First-principles data

α-GeSe, fluorine at the selenium position (FSe)
functional: hybrid DFT (HSE06)
remark: this method missed its lab check
highest stable charge: 1 e
lowest stable charge: -1 e

CH₂CH_ad → CH₂C_ad + H_ad on the (010) facet of ScSi terminated by both Sc and Si (axis lengths c < a < b)
functional: harmonic transition-state theory on RPBE//rev-vdW-DF2
log10 of the forward rate constant in s⁻¹ (200 °C): 2.3
log10 of the forward rate constant in s⁻¹ (300 °C): 4.2
log10 of the forward rate constant in s⁻¹ (400 °C): 5.5
log10 of the backward rate constant in s⁻¹ (300 °C, per site at unit coverages): 5.9

TiSi₂(131) surface step SiBr₂Cl(ad) → SiBr₂(ad) + Cl(ad) (Strukturbericht C54, Si/Ti-terminated, cell edges a < b < c)
functional: optB88-vdW//rev-vdW-DF2
remark: the same calculation in rev-vdW-DF2 missed its lab check; a reactant or product has no intact minimum; further bonds break past the saddle
activation barrier from the adsorbed reactant: 0.10 eV

1L-MoS₂ after S → Cl exchange of 2.9 S per nm², reaction S(surface) + 1/2 Cl2(g) → Cl(surface) + 1/2 S2(g), 1.40 nm^2 surface supercell
functional: rev-vdW-DF2//r²SCAN+rVV10
remark: not checked against measurements
mean reaction energy (from zero up to this coverage): 1.64 eV

gaseous InI, name: indium monoiodide
functional: ωB97M-V//ωB97X-D3(BJ)
In 5p share of the extra electron's orbital in the relaxed anion: 92 %
I 5p share of the extra electron's orbital in the relaxed anion: 5 %
root-mean-square radius of the extra electron's orbital in the relaxed anion: 2.6 Å

single oxygen vacancy co-decorated with H and F near the amorphous SiO₂/amorphous InGaZnO₄ heterointerface, distance from interface 1 into the amorphous InGaZnO₄: 0.8 Å
functional: DFT (r2SCAN)
remark: one site in one model; this method missed its lab check
O-H bond length (charge state +2): 0.993 Å
harmonic O-H stretch wavenumber (charge state +2): 3247 cm-1
anharmonic O-H stretch wavenumber (charge state +2): 2937 cm-1
harmonic O-D stretch wavenumber (charge state +2): 2364 cm-1
anharmonic O-D stretch wavenumber (charge state +2): 2202 cm-1

bare GaSb(110) surface, reaction Bi (adatom) + Sb (top layer) → Bi (top layer) + Sb (adatom) (an adatom's exchange into the top layer), periodic surface cell, 1.58 nm²
functional: RPBE//r²SCAN+rVV10
remark: not checked against measurements
reaction energy: 0.21 eV

gaseous ZrCl3I, name: trichloroiodozirconium
functional: binary-encounter-Bethe (BEB) theory on Hartree-Fock orbitals with an ωB97M-V threshold
remark: not checked against measurements; Hartree-Fock's electronic state may differ from DFT's
peak total electron-impact ionization cross section: 17.4 Å²
electron energy at the peak of the ionization cross section: 66 eV

amorphous In-Zn-O with In:Zn = 1:3, In atom (neighbours O at 2.05, 2.07, 2.12, 2.28 and 2.29 Å; nearest metal Zn at 3.07 Å; 4.7 Å from the defect) at an O vacancy (charge +1; the missing O was bonded to 4 Zn; nearest metals Zn at 1.7 Å, Zn at 2.0 Å, Zn at 2.4 Å, Zn at 2.5 Å and Zn at 3.4 Å)
functional: DFT (r2SCAN)
remark: a learned potential made the glass; this form is never the stable one in HSE06
net s spin on the atom (in its PAW sphere): 0.005 electrons
net p spin on the atom (in its PAW sphere): 0.003 electrons
net d spin on the atom (in its PAW sphere): 0.001 electrons

Ir(111) surface with a 1/4 ML (2×2) oxygen overlayer in fcc hollow sites, surface Ir atom (bonded to H and 9 Ir; 1.2 Å below the adsorbate-free surface's top heavy atom) beside intact adsorbed C2H6, surface coverage 0.98 nm⁻²
functional: r²SCAN on r²SCAN+rVV10 geometries
Bader charge of Ir (ground state): -0.02 e
Bader charge of Ir (with the core hole, counting its charge): -0.18 e

an isolated pair of neutral P and Ru atoms, lowest electronic state found, head-on collision, by centre-of-mass energy
functional: scalar-relativistic PBE0
remark: not checked against measurements
distance of closest approach (at 1000 eV): 0.534 Å
distance of closest approach (at 3000 eV): 0.364 Å

clean (0001) surface of ruthenium, HfCl4 adsorbed on a full inhibitor layer of benzenethiol (bound by PhSH → C6H5* + S* + ½ H2; 1.9 per nm²), simulation cell cross-section 1.57 nm²
functional: transition-state theory on r²SCAN+rVV10
remark: not checked against measurements; the inhibitors move aside, over an unknown barrier; with estimated vibrations
Arrhenius activation energy of molecular desorption (250 °C): 0.72 eV
log10 of the prefactor of molecular desorption in s⁻¹ (250 °C): 17.6
log10 of the rate constant of molecular desorption in s⁻¹ (150 °C): 9.0
log10 of the rate constant of molecular desorption in s⁻¹ (250 °C): 10.7
log10 of the rate constant of molecular desorption in s⁻¹ (350 °C): 11.8

isolated system of one neutral molybdenum atom and one neutral osmium atom, lowest electronic state found, relative to the separated-atom limit
functional: scalar-relativistic MP2
remark: not checked against measurements
interaction energy (0.45 Å apart): 5100.4 eV
interaction energy (0.5 Å apart): 3595.3 eV
interaction energy (0.6 Å apart): 1921.0 eV
interaction energy (0.7 Å apart): 1100.4 eV
interaction energy (0.8 Å apart): 644.0 eV
interaction energy (0.9 Å apart): 378.1 eV

bond scission of adsorbed CH₃C(CH₃)N that gives CH₃C(CH₂)N* and H* on molybdenum (110)
functional: RPBE//rev-vdW-DF2
remark: not checked against measurements
reaction energy (each species adsorbed separately): -0.49 eV

amorphous In-Ga-Zn-O (In:Ga:Zn = 4:2:3), O atom (bonded to 2 In and 2 Zn; 2.97 Å from the defect) at an O vacancy (charge 0; the missing O was bonded to 2 In, 1 Ga and 1 Zn; nearest metals In at 1.7 Å, Zn at 1.9 Å, In at 2.5 Å, Ga at 2.6 Å and Zn at 3.5 Å)
functional: DFT (r2SCAN)
remark: not checked against measurements; a learned potential made the glass; it may ionize in a larger cell; with the core hole its sign may differ
initial-state O 1s binding-energy shift (relative to its element's mean in the defect-free film): 0.29 eV
initial-state O 1s binding-energy shift (relative to the same atom without the defect): 0.14 eV

wurtzite-type AlN doped with silicon on 2.08% of the cation sites and carbon on 2.08% of the anion sites, stress-free, Al₄₇SiCN₄₇ SQS supercell, one configuration
functional: DFT (LDA)
remark: the same calculation in r2SCAN+rVV10 missed its lab check
optical permittivity perpendicular to c: 4.50
optical permittivity along c: 4.72

the gas-phase dissociative electron attachment e⁻ + Hf(OMe)3(SMe) → Hf(OMe)3 + SMe⁻
functional: r²SCAN-D4//ωB97X-D3(BJ)
remark: not checked against measurements
thermochemical threshold energy at 0 K: 2.06 eV

isolated Mo adatom at a close-packed step edge of W(110)
functional: RPBE
remark: the same calculation in r2SCAN+rVV10 missed its lab check on metal adatoms
adsorption energy at the step's foot, from the free atom (negative if bound): -5.483 eV

hexagonal Co₃ZrB₂ (P6/mmm)
functional: hybrid DFT (HSE06)
remark: not checked against measurements; the lattice has imaginary phonons at 295 K in one or more functionals; this method has a lower state, which isn't used
Fermi surface area summed over both spins: 23.7 Å⁻²
mean Fermi velocity: 6.74 ×10⁵ m/s
density of states at the Fermi level: 0.240 states/(eV atom)

gas-phase ion-pair formation e⁻ + W(NtBu)(NMe2) → W(NtBu)⁺ + NMe2⁻ + e⁻
functional: B2GP-PLYP-D3(BJ)//ωB97X-D3(BJ)
remark: not checked against measurements; a ground state's spin is unsure
thermochemical threshold energy at 0 K: 9.65 eV

an isolated pair of neutral I and Au atoms, lowest electronic state found, head-on collision, by centre-of-mass energy
functional: scalar-relativistic CCSD(T)
remark: not checked against measurements
distance of closest approach (at 1 eV): 1.997 Å
distance of closest approach (at 3 eV): 1.915 Å
distance of closest approach (at 10 eV): 1.752 Å
distance of closest approach (at 30 eV): 1.542 Å
distance of closest approach (at 100 eV): 1.279 Å
distance of closest approach (at 300 eV): 1.036 Å

rhombohedral CaSi₂ (R3̄m), calcium vacancy (VCa)
functional: DFT (r2SCAN)
relaxation volume (192-site supercell): -2.7 Å³
distance from the vacant site to the nearest Si atom: 2.96 Å

GaN, germanium at the nitrogen position (GeN), global-minimum configuration found for each charge state
functional: DFT (r2SCAN)
remark: not checked against measurements
lowest principal value of the elastic dipole (positive if it expands the crystal) (charge +1, Fermi level at the valence band top): 19.8 eV
middle principal value of the elastic dipole (positive if it expands the crystal) (charge +1, Fermi level at the valence band top): 19.8 eV
highest principal value of the elastic dipole (positive if it expands the crystal) (charge +1, Fermi level at the valence band top): 26.4 eV

gaseous Rh(cod)⁺, singlet, cation of: (1,5-cyclooctadiene)rhodium
functional: ωB97X-D3(BJ)
shortest Rh-C distance (center to ligand): 2.061 Å
longest Rh-C distance (center to ligand): 2.079 Å